DFT results

When the (010) surface of Y2HfSiO7 (Cm) (4.6 Å film) is calculated with PBE, the E_vac − E_VBM is 4.8 eV.